DFT results

Task: estimate the r2SCAN result for VWO2 (No. 166) (remark: without LO-TO splitting).
Answer: highest zone-center phonon frequency 605 cm-1

Task: estimate the HSE06 result for MgPt2In (No. 123).
Answer: formation energy -0.83 eV/atom

Q: What does DD-r2SCANH give for AgTaO3 (No. 167)?
A: The calculated band gap is 3.28 eV.

Q: What does PET-MAD-S 1.6 (machine-learned potential) give for Ti2TaGeSi5 (No. 5)?
A: The volume is 14.3 Å³/atom.

Task: estimate the HSE06 result for MgWS4 (No. 13) ((100) plane strained biaxially by -3%).
Answer: volume 19.8 Å³/atom

Q: What does HSE06 give for Ta2Ti2CN3 (No. 6)?
A: The calculated band gap is 0.00 eV.

Task: estimate the r2SCAN result for Ag2In (No. 160) (remark: doubtful).
Answer: mean Fermi velocity 10.29 10⁵ m/s

Q: What does r2SCAN give for ordered Sc0.5Ga0.5N (No. 8) (uniaxial strain ε = +2% along [010])?
A: The volume is 12.6 Å³/atom.

Task: estimate the PBEsol result for BeCu2SnTe4 (No. 82) (uniaxial strain ε = -2.4% along [100]) (remark: without LO-TO splitting).
Answer: highest zone-center phonon frequency 443 cm-1

Q: What does rVV10 give for WMoSSe3 (P3m1)?
A: The volume is 20.6 Å³/atom.

In the lab, Na2S (Fm-3m) shows a formation enthalpy of -369 kJ/mol.
Q: What does r2SCAN+D3(BJ) give for cubic Na2S (remark: doubtful: it includes the strain energy of another functional's geometry)?
A: The formation energy is -1.34 eV/atom.

Q: What does HSE06 give for ordered Ca0.8Sr0.2O (No. 87) (remark: doubtful)?
A: The mean electron effective mass is 0.54 m_e.